At the r2SCAN with HSE06's shift level, amorphous Ge29Si13Te42Se16 (remark: a learned potential made the glass) shows a refractive index at 1550 nm of 3.715.
According to r2SCAN+rVV10, amorphous germanium zirconium tantalum oxide (Ge0.52Zr0.3Ta0.18O2.09) (remark: a learned potential made the glass) has a density of 5.170 g/cm³, a Young's modulus of 79.4 GPa, a mean coordination of the cations of 5.10, a mean bond length of 1.938 Å and a formation energy of -2.54 eV/atom.